Calculated properties

Task: estimate the HSE result for a neutral Ti-site vacancy (next to 4 Co, 4 Ru and 6 Ti) in Ti-Mo-Ru-Co compound Ti<sub>3</sub>MoRuCo in P4mm, tetragonal (24-atom cell).
Answer: density of electronic states g(E) within roughly 0.4 eV on either side of the Fermi level 0.663 states/eV per atom, spin polarisation of the electronic states near the Fermi level -2.40 %, total spin moment m<sub>s</sub> of the cell 1.681 Bohr magnetons and largest on-site spin moment 1.577 Bohr magnetons

Task: estimate the r²SCAN result for substitutional Zr on the Nb site (site 2 of 2) in Nb<sub>3</sub>Ta<sub>2</sub>CN<sub>4</sub> in P-6m2, hexagonal (1 in 12).
Answer: density of electronic states g(E) within roughly 0.4 eV on either side of the Fermi level 0.359 states/eV per atom

Q: What does HSE give for a neutral Cu-site vacancy in Ca-Y-Cu compound CaY<sub>2</sub>Cu<sub>6</sub> in P6/mmm, hexagonal (27-atom cell)?
A: The density of electronic states g(E) within roughly 0.4 eV on either side of the Fermi level is 0.483 states/eV per atom.

Task: estimate the HSE result for a neutral Ga-on-Sb antisite in Sc<sub>10</sub>Ga<sub>3</sub>Sb<sub>3</sub> (scandium gallium antimonide) in P-62m, hexagonal (32-atom cell).
Answer: density of electronic states g(E) within roughly 0.4 eV on either side of the Fermi level 0.469 states/eV per atom